Simulation summary

Calculations on RuPdZn2 [Fm-3m] with PBEsol+SOC yield an electronic DOS in a window of about ±0.2 eV centered on the Fermi energy of 0.745 states/eV per atom and an average electron speed at the Fermi level of 4.253 10⁵ m/s.
With PBEsol, we obtain for MgAuCuSn [F-43m, no. 216] (on the lattice of MgNiCuSn) an electronic DOS in a window of about ±0.2 eV centered on the Fermi energy of 0.235 states/eV per atom, an average electron speed at the Fermi level of 10.18 10⁵ m/s, an orientationally averaged unscreened plasma frequency of 6.763 eV and an orientationally averaged ρλ figure of merit of 12.26 10⁻¹⁶ Ω m².
Calculations on VCu3 [Pm-3m, no. 221] with HSE06 yield an electronic DOS in a window of about ±0.2 eV centered on the Fermi energy of 0.266 states/eV per atom, a spin polarisation in the vicinity of the Fermi level of -24.37 %, an arithmetic mean of the Voigt and Reuss shear moduli of 45.48 GPa, an aggregate Young's modulus Y (VRH) of 120.3 GPa, a C11 of 152.1 GPa and a C12 of 93.49 GPa.
Calculations on TaTiFe4 [F-43m] with r2SCAN (remark: doubtful) yield an electronic DOS in a window of about ±0.2 eV centered on the Fermi energy of 0.697 states/eV per atom, a spin polarisation in the vicinity of the Fermi level of -13.16 % and a largest local spin magnetic moment μ_spin of 2.389 μB.